Computed values

At the r2SCAN+rVV10 level, AlTe2 (space group R-3m) shows a total magnetic moment per atom of 0.00 Bohr magnetons per atom.
At the r²SCAN level, CsLi2H3 (space group Cmcm) shows a total magnetic moment per atom of 0.00 Bohr magnetons per atom.